Calculated properties

Calculations on adsorbed PH3 on bare amorphous InGaZnO4 (coverage 0.86 per nm², intact) with ωB97M-V//r2SCAN+rVV10 (remark: not checked against measurements; one small patch, and a learned potential made the glass) yield an adsorption energy (negative if bound) of -1.10 eV.
With rev-vdW-DF2, we obtain for the band of the Si-O stretch of OH bonded to Si (mixed with the motion of the slab's own bonds; the higher in wavenumber of 2 such; one mode per cell) at the reacting site after the step O-H* + HfCp(NMe2)3 → O-Hf(C5H5)(NMe2)2* + HNMe2 on α-cristobalite SiO2(101) with 4.9 single silanols per nm² (1.6 nm² cell) (remark: such values missed their lab check in r2SCAN+rVV10; the product may have lower forms) a harmonic wavenumber of 947 cm-1.
Calculations on the reaction Ru(EtCp)(dmpd) → C14H19Ru* + H* (by C-H scission; Ru(EtCp)(dmpd) = (2,4-dimethylpentadienyl)(ethylcyclopentadienyl)ruthenium) at a full inhibitor layer of aniline (bound by aniline → C6H6N* + ½ H2; 1.9 per nm²) on bare Ru(0001) (1.57 nm² cell) with r2SCAN+rVV10 yield a reacting C-H distance at the transition state of 1.48 Å, a reacting H-Ru distance at the transition state of 1.68 Å and a reacting C-Ru distance at the transition state of 2.12 Å.
Calculations on Hf(NMe2)4 adsorbed on fluorinated monoclinic HfO2(-111), with 18.3 F per nm² (coverage 0.76 per nm², intact) with HSE06-D3//r2SCAN+rVV10 (remark: not checked against measurements; the surface is metastable, as it has a lower form; a bond of the surface opens) yield an adsorption energy (negative if bound) of -2.48 eV.